{"compound": "BaRu2O6", "space_group": "P-31m", "method": "HSE06", "net moment [μB per atom]": 0.00}
{"compound": "WCr2Be4B4", "space_group": "I4/mmm", "method": "r2SCAN", "remark": "the magnetic order is undecided", "largest atomic moment [μB]": 1.41, "magnetisation [T]": 0.00, "size of the spin polarisation at Fermi level [%]": 0.00, "lead of parallel spins over the best other order [meV per magnetic atom]": -1}
{"compound": "SnPdFeGeS4", "space_group": "P21/c", "method": "r2SCAN+rVV10", "energy of formation [eV per atom]": -0.47}
{"compound": "PtIn2GeS5", "space_group": "P21/m", "system": "no spin", "method": "r2SCAN+rVV10", "density [g/cm³]": 5.76, "cohesive energy [eV/atom]": 4.06}
{"compound": "HfAl2Te5", "space_group": "P21/m", "method": "r2SCAN+rVV10", "net moment [μB per atom]": 0.00}
{"compound": "CoMnB", "space_group": "Pnma", "system": "(001) surface", "method": "r2SCAN", "work function [eV]": 4.32}
{"compound": "AlBeLiO3", "space_group": "R3m", "method": "r2SCAN", "bulk modulus [GPa]": 172}
{"compound": "BiFe", "space_group": "P-1", "method": "the learned potential PET-OMATPES, at its own relaxed structure and not DFT's", "volume in a learned potential, at its own relaxed structure [Å³ per atom]": 24.23, "formation energy in a learned potential, at its own relaxed structures [eV per atom]": 0.040, "energy above rivals in a learned potential, at its own relaxed structures [meV per atom]": 40}
{"compound": "YSc2Bi2Te", "space_group": "P63/mmc", "system": "(10-12) surface", "method": "r2SCAN", "surface energy [J/m²]": 0.76}
{"compound": "OsTlO3", "space_group": "P1", "method": "r2SCAN", "density [g/cm³]": 10.53, "energy above competing phases [meV/atom]": -9, "cohesive energy [eV/atom]": 4.81, "states at Fermi level [per eV per atom]": 0.08}
{"compound": "AuSr3PO2", "space_group": "Pmma", "method": "r2SCAN", "net moment [μB per atom]": 0.00}
{"compound": "BiVO4", "space_group": "P4/nbm", "method": "r2SCAN", "calculated least direct gap [eV]": 1.67}